Simulation summary

- FeMn4S5 (P4/nmm): DFT (r2SCAN) density 4.17 g/cm³, energy above competing phases 62 meV/atom, cohesive energy 4.18 eV/atom, states at Fermi level 0.21 per eV per atom
- La2BaO4 (Fd-3m): hybrid DFT (HSE06) computed band gap 4.86 eV
- Ni4O5 (R-3m): r²SCAN+U shear modulus 93 GPa, Young's modulus 242 GPa
- Cu3ZnScTe4 (P-43m): DFT (r2SCAN) bulk modulus 56 GPa
- Co3Sn3Ge3IrTe6 (R-3): hybrid DFT (HSE06) computed least direct gap 1.10 eV
- VRhO4 (I41md): DFT (r2SCAN) density 5.96 g/cm³, energy above competing phases 24 meV/atom, cohesive energy 5.41 eV/atom
- Hf7TaNi4 (Imma): DFT (r2SCAN) energy of formation -0.26 eV per atom
- Cu3Ba4Si20 clathrate: r²SCAN, with independent particles film's extinction coefficient k at 365 nm 3.02, film's refractive index n at 365 nm 3.75